First-principles data

Crystal & System & Method & Remark & Result \\
\hline
sublimation Ga2(C6H14NO)2(Me)4(s) → Ga2(C6H14NO)2(Me)4(g) (C6H14NO has SMILES CC(C)N([O-])C(C)C) & molecular crystal, space group P-1, 1 formula unit per primitive cell, hypothetical packing copied from the Al analogue & r2SCAN+rVV10//rev-vdW-DF2 & the same calculation in rev-vdW-DF2 missed its lab check on differences between like compounds & static sublimation energy without vibrational contributions 131.3 kJ mol⁻¹; enthalpy change on sublimation at 298 K 128.2 kJ mol⁻¹ \\
amorphous phase of In-Ga-Zn-O with 3:2:1 cation stoichiometry & In atom (bonded to 6 O at 2.09 to 2.43 Å), defect-free, quenched sample 5 & r2SCAN with semicore states & such values missed their lab check, which had only other elements; a learned potential made the glass & C_Q (e²qQ/h) of ¹¹⁵In 225 MHz \\
amorphous In-Ga-O with In:Ga = 3:1 & O atom (neighbours In at 2.12 Å (which has 5 O), In at 2.12 Å (6 O), In at 2.18 Å (5 O); 2.54 Å from the defect) at an O vacancy holding one H (charge +1; as H on metal; the missing O was bonded to 3 In and 1 Ga; nearest metals Ga at 2.0 Å, In at 2.1 Å, In at 2.2 Å, In at 2.4 Å and In at 3.6 Å) & HSE06 ΔSCF on r2SCAN geometries & not checked against measurements; a learned potential made the glass; without the cell's charged background, about 0.2 eV higher per unit of positive charge & ΔE$_B$(O 1s) with respect to the pristine-film O average -0.20 eV \\
the reaction HCOOH* → HCO* + OH* on Mo(110) precovered with 7.1 CO per nm² & 1.12 nm² cell & optB88-vdW//rev-vdW-DF2 & not checked against measurements; the layer rearranges into a higher form than its reference, and a lower one may exist & reaction energy at infinite separation of the adsorbed species -1.28 eV \\
a-SrTiO$_3$ & reaction Ti-O + H2 → Ti-H + H-O of one molecule with one Ti-O bond, at one 1.84 Å bond picked for a low product, with the attacked Ti bonded to 5 O, and the leaving O to 1 Ti and 4 Sr at angles of 89°, 95°, 105° and 159° to the bond & r2SCAN on r2SCAN+rVV10 geometries & the same calculation in r2SCAN+rVV10 missed its lab check on reaction energies; a learned potential made the glass; other bonds change too; the search is unsure in glasses with a metal; reducing the cations instead may be far more favourable; the attacked bond doesn't fully break & energy of reaction from the separated gas molecule and glass, negative when energetically favored 0.22 eV \\
reaction TiCpCl3* + Si* → TiCpCl2* + SiCl* on Si-terminated TiSi(210) (axes b < c < a) & - & harmonic transition-state theory on rev-vdW-DF2 & this method missed its lab check on barriers; the saddle is only one stage's, and another may be higher; DFT didn't follow the whole path & log₁₀(k$_1$/s⁻¹), forward step, per site with θ = 1 for each adsorbed reactant, T = 200 °C 6.0; log₁₀(k$_1$/s⁻¹), forward step, per site with θ = 1 for each adsorbed reactant, T = 300 °C 7.1; log₁₀(k$_1$/s⁻¹), forward step, per site with θ = 1 for each adsorbed reactant, T = 400 °C 7.9; 300 °C reverse rate constant per site at unit coverages, log10(k/s⁻¹) 4.9 \\
reaction Ru(EtCp)2* → Ru(cyclo[C(CHCH3)CHCHCHCH])(EtCp)* + H* on Al-terminated RuAl(100) precovered with 2.5 CH3 per nm² & 1.61 nm² cell & RPBE//rev-vdW-DF2 & any barrier to entering the layer is left out & transition-state energy referenced to the vapour-phase reactant 1.95 eV \\
the reaction Ir(acac)(CO)2* → Ir(acac)(CO)* + CO* on Ir(100) & acac: acetylacetonate & rev-vdW-DF2 & the barrier may be too low, as DFT didn't follow the whole path; it probably has a faster way to split & breaking Ir-C bond distance at the TS 2.47 Å; abs(ν$_{imag}$) at the TS, rigid slab 89 1/cm; q$_{ads}$(TS), net Bader charge -0.17 e; zero-point vibrational energy correction to the forward reaction barrier 0.02 eV \\
*Al(N(CH$_3$)$_2$)3Cl → *Al(N(CH$_3$)$_2$)2Cl + *N(CH$_3$)$_2$ on NiAl(100) (Al-terminated) & - & optB88-vdW//rev-vdW-DF2 & this method puts whole depositions too far uphill & reaction energy at infinite separation of the adsorbed species -0.72 eV \\
the reaction TiI4* → TiI3* + I* on Al-terminated Al3Ti(110) precovered with 5.7 C2H5 per nm² & 1.4 nm² cell & optB88-vdW//rev-vdW-DF2 & the same calculation in rev-vdW-DF2 missed its lab check on clean surfaces' barriers; the saddle has no imaginary mode on a rigid slab; the program warned about an electronic state; the layer rearranges into a higher form than its reference, and a lower one may exist & activation energy (E$_a$) relative to the adsorbed reactant state 1.05 eV; transition-state energy referenced to the vapour-phase reactant 0.36 eV \\
gas-phase dissociative electron attachment e⁻ + Se(NH2)(OtBu) → Se(NH2)⁻ + OtBu & - & CCSD(T)//ωB97X-D3(BJ) & not checked against measurements & thermochemical threshold E$_{th}$(0 K) 0.99 eV \\
gallium monoarsenide & ($\mathrm{B_{Ga}}$–$\mathrm{Ga_{As}}$) defect complex, charge -1, spin 1/2, about Cs symmetry, nucleus: As with 4 Ga at 2.46 Å, 8.01 Å from the atom with the most spin, mean of 2 alike & PBEsol on HSE06 geometries & rough, as it's sensitive to the k-mesh & ⁷⁵As nuclear quadrupole coupling constant -9.48 MHz \\